compound; case; theory; remark; defect-induced initial-state O 1s CLS of a single atom at 3.7 Å from the centre of the defect [eV]; defect-induced initial-state O 1s CLS of a single atom at 4.1 Å from the centre of the defect [eV]; defect-induced initial-state Si 2p CLS of a single atom at 4.4 Å from the centre of the defect [eV]; defect-induced initial-state O 1s CLS of a single atom at 4.4 Å from the centre of the defect [eV]; defect-induced initial-state O 1s CLS of a single atom at 4.5 Å from the centre of the defect [eV]; defect-induced initial-state Si 2p CLS of a single atom at 4.6 Å from the centre of the defect [eV]
Si(001)–SiO2 interface; "O dangling bond (backed by one Si) with added OH (charge 0; 3.0 Å into the amorphous SiO2 from the interface; nearest its centre are O at 0.5 Å, H at 0.9 Å and O at 1.1 Å) in a stack"; PBEsol on HSE06 geometries; "atoms' shifts narrowly missed their lab check; one small model of the interface"; 0.02; -0.07; 0.06; 0.03; 0.04; 0.05